Task: estimate the PBE result for the (001) surface of CuAl$_2$ (Immm) (thickness t = 4.1 Å).
Answer: near-Fermi-level density of states (DOS, window half-width ≈ 0.2 eV) 0.387 states/eV per atom

Q: What does r²SCAN give for the (010) surface of Ni2SiGe (Pmc21) (11.3 Å film)?
A: The near-Fermi-level density of states (DOS, window half-width ≈ 0.2 eV) is 0.459 states/eV per atom.

Q: What does PBEsol give for the (10$\bar{1}$0) surface of hcp ruthenium metal (thickness t = 9.3 Å)?
A: The near-Fermi-level density of states (DOS, window half-width ≈ 0.2 eV) is 1.318 states/eV per atom.

Q: What does r2SCAN+rVV10 give for the (100) surface of CoThSi$_3$ (I4mm) (thickness t = 12.4 Å)?
A: The near-Fermi-level density of states (DOS, window half-width ≈ 0.2 eV) is 0.370 states/eV per atom.

Task: estimate the PBEsol result for the (100) surface of Ti$_2$Nb$_3$HfC$_6$ (C2/m) (thickness t = 19.9 Å).
Answer: near-Fermi-level density of states (DOS, window half-width ≈ 0.2 eV) 0.262 states/eV per atom

Task: estimate the LDA result for the (110) surface of TaNbC2 (P4/mmm) (8.9 Å film) (remark: doubtful).
Answer: near-Fermi-level density of states (DOS, window half-width ≈ 0.2 eV) 0.421 states/eV per atom

Q: What does r²SCAN give for the (11$\bar{2}$0) surface of Nb$_2$Ta$_2$CN$_3$ (P3m1) (thickness t = 6.0 Å)?
A: The near-Fermi-level density of states (DOS, window half-width ≈ 0.2 eV) is 0.515 states/eV per atom.

Q: What does PBE give for the (100) surface of Al$_5$Ni (C2/m) (thickness t = 13.3 Å)?
A: The near-Fermi-level density of states (DOS, window half-width ≈ 0.2 eV) is 0.455 states/eV per atom.

Task: estimate the LDA result for ordered Hf$_{0.5}$Ti$_{0.5}$Si (Pmc2$_1$).
Answer: near-Fermi-level density of states (DOS, window half-width ≈ 0.2 eV) 0.293 states/eV per atom

Q: What does PBE give for the (110) surface of AlRu$_2$Ti (P4/mmm) (thickness t = 6.4 Å)?
A: The near-Fermi-level density of states (DOS, window half-width ≈ 0.2 eV) is 0.856 states/eV per atom.

Task: estimate the r²SCAN result for MoN (P63/mmc).
Answer: near-Fermi-level density of states (DOS, window half-width ≈ 0.2 eV) 0.349 states/eV per atom

Q: What does PBEsol give for the (100) surface of Ti$_2$CSi (Pmn2$_1$) (thickness t = 6.0 Å)?
A: The near-Fermi-level density of states (DOS, window half-width ≈ 0.2 eV) is 0.411 states/eV per atom.

Q: What does LDA give for the (001) surface of MoSi2-type ZnTi$_2$ (I4/mmm) (thickness t = 10.7 Å)?
A: The near-Fermi-level density of states (DOS, window half-width ≈ 0.2 eV) is 1.372 states/eV per atom.

Task: estimate the optB88-vdW result for a sheet of TaSnSe4 (P2/m) (1 layer).
Answer: near-Fermi-level density of states (DOS, window half-width ≈ 0.2 eV) 0.451 states/eV per atom

Q: What does PBEsol give for the (100) surface of Mn2Cu3 (C2/m) (7.3 Å film)?
A: The near-Fermi-level density of states (DOS, window half-width ≈ 0.2 eV) is 0.822 states/eV per atom, the spin polarisation in the vicinity of the Fermi level is -34.24 % and the max. atomic spin moment m$_s$ is 3.773 μB.

Task: estimate the vdW-DF-cx result for the (110) surface of zincblende cobalt mononitride (thickness t = 7.5 Å).
Answer: near-Fermi-level density of states (DOS, window half-width ≈ 0.2 eV) 0.749 states/eV per atom